Simulation summary

r²SCAN run on Hg3Al2Se6 (space group R3) finished: formation energy = -0.58 eV/atom
r²SCAN run on ZrVP (space group Pnma) finished: formation energy = -1.22 eV/atom
HSE run on Tl3AsO4 (space group P63) finished: formation energy = -1.08 eV/atom
r²SCAN run on AgMnO4 (space group P21/c) finished: formation energy = -0.99 eV/atom
r²SCAN run on wurtz-stannite Ag2HgGeS4 (space group Pmn21) finished: formation energy = -0.30 eV/atom
HSE run on LaO(O2) (space group Cmcm) finished: formation energy = -2.10 eV/atom
r2SCAN+U run on LuCuO3 (space group Pnma) finished: formation energy = -2.25 eV/atom
r²SCAN run on ZrPd6Au5 (space group Cmmm) finished: formation energy = -0.38 eV/atom